First-principles data

At the HISS level, ordered Hf0.5Zr1.5SnN [P3m1] shows a theoretical VBM–CBM gap of 0.00 eV.

At the vdW-DF3-opt2 level, Hf2LiGa [Fm-3m] (on the lattice of Hf2CuGa) shows an average DOS within approximately ±0.2 eV of the Fermi level of 0.465 states/eV per atom and a Fermi velocity averaged over the Fermi surface of 3.451 10⁵ m/s.

At the GGA-PBEsol level, InPS2Se2 [P1] shows a formation enthalpy of -0.31 eV per atom.

At the RS-DDH level, N2S3O2 [C2/c] (at 4 GPa) shows a theoretical minimum direct band gap of 2.355 eV.

At the HSE level, Mn3Fe5 [R32] (remark: doubtful: the cell and its end members may not have kept one structure) shows a mixing energy relative to Mn and Fe in the Pm-3n structure of -588.6 meV/atom.

At the PET-OMat-S (machine-learned potential) level, Cu5In [C2/m] (-3% biaxial strain in the (001) plane) shows a lowest zone-centre optic mode frequency (negative when imaginary) of 65.66 cm⁻¹.

According to HSEsol, silicon monotelluride [Cmc21] has a theoretical minimum direct band gap of 1.035 eV.

At the PET-OMAD-S+D3(BJ) (machine-learned potential) level, Al3BN2P2 [P-4m2] (at 8 GPa) shows a cell volume per atom of 12.0 Å3/atom.

At the SevenNet-l3i5 (machine-learned potential) level, Ca2CuO2F2 [I4/mmm] shows a lowest zone-centre optic mode frequency (negative when imaginary) of -102.4 cm⁻¹.

At the r²SCAN level, K2TlInI4 [P2/m] shows a formation enthalpy of -1.28 eV per atom.

At the r²SCAN level, Sc3In2Al [P4/mmm] shows a cell volume per atom of 21.3 Å3/atom.

At the HSE level, Sr2H3Br [P-3m1] shows a theoretical VBM–CBM gap of 3.05 eV.